Task: estimate the r2SCAN result for the (110) surface of Sc4C3 (space group I-43d) (ending in half a plane of C over C and Sc).
Answer: vacuum work function 3.71 eV

Q: What does r²SCAN with HSE06 band edges give for a missing oxygen atom in argutite (GeO2) (remark: further charges may be stable)?
A: The transition level ε(+2/0) measured from the VBM is 2.47 eV and the transition level ε(+2/0) measured down from the CBM is 1.26 eV.

Q: What does r²SCAN+rVV10 with HSE06 band edges give for an arsenic-on-selenium substitution in monoclinic Tl2HfSe3 (space group P2_1/m) (at (0.69, 0.25, 0.01), Wyckoff 2e, for the growth condition that minimizes the defect's E_f)?
A: The formation energy for EF in the middle of the band gap is 0.19 eV.

Task: estimate the r2SCAN result for a cubic YBi12O20(110) slab (space group I23) (outermost layer Bi, subsurface 2 O).
Answer: E_surf 0.42 J/m^2

Task: estimate the r²SCAN with HSE06 band edges result for a sulfur-on-selenium antisite defect in monoclinic Zn3Se2S (space group Cc) (Wyckoff 4a (0.38, 0.25, 0.63), at the chemical potential limit that most favors the defect).
Answer: formation energy for EF in the middle of the band gap 0.06 eV

Task: estimate the r2SCAN result for a rhombohedral La2PtAl6Si4(10-14) slab (space group R-3m) (outermost layer Si, subsurface LaAl2).
Answer: mean in-plane tensile surface stress 0.9 N/m

Task: estimate the r²SCAN+rVV10 result for an orthorhombic Y3InO(011) slab (space group Ama2) (outermost layer half a plane of Y, subsurface Y and In and, on the other side, outermost layer half a plane of Y, subsurface In).
Answer: mean surface energy γ 1.24 J/m^2 and isotropic part of the mean tensile surface stress 0.4 N/m

Task: estimate the r2SCAN result for a tetragonal TmNi2B2C(101) slab (space group I4/mmm) (outermost layer half a plane of Tm, subsurface Ni).
Answer: vacuum work function 2.72 eV

Task: estimate the r2SCAN result for an orthorhombic MgCd2O3(110) slab (space group Cmc2_1) (outermost layer O, subsurface Cd, from the bulk band edges).
Answer: valence band maximum below the vacuum level 6.18 eV

Q: What does HSE06 give for a random alloy of VCrO3 (space group R-3c)?
A: The theoretical E_gap is 2.62 eV.

Task: estimate the r2SCAN result for a triclinic Rb4CuSi2O7(1-21) slab (space group P-1) (outermost layer O (out of SiO), subsurface Si (out of SiO) and RbO, from the bulk band edges).
Answer: valence band maximum below the vacuum level 3.75 eV

Task: estimate the r2SCAN result for a random mixed crystal of Pt0.25Rh0.75 (space group Fm-3m).
Answer: formation energy from the elements -0.02 eV atom⁻¹

Q: What does HSE06 give for a pair made of a nitrogen-on-oxygen substitution and a hafnium-on-silicon substitution in alpha-quartz SiO2 (space group P3_221) (remark: the host may rearrange around Hf_Si–N_O(+4); Hf_Si–N_O(+4) may not be converged; shallow levels aren't counted)?
A: The max. stable charge state is 4 e.

Task: estimate the HSE06 result for a tungsten-on-tantalum substitution in rhombohedral Li8TaNb7O24 (space group R3).
Answer: transition level ε(+1/0) measured from the VBM 4.17 eV, transition level ε(+1/0) measured down from the CBM 0.96 eV, transition level ε(0/-1) measured from the VBM 4.32 eV and transition level ε(0/-1) measured down from the CBM 0.81 eV

Task: estimate the HSE06 result for Ca vacancy in CaF2 (space group Fm-3m) (remark: the host may rearrange around v_Ca(0)).
Answer: total magnetisation (charge state 0) 0 Bohr magnetons

Q: What does r²SCAN+rVV10 give for a random alloy of HgS0.381Te0.619 (space group P3221)?
A: The formation energy from the elements is -0.16 eV atom⁻¹.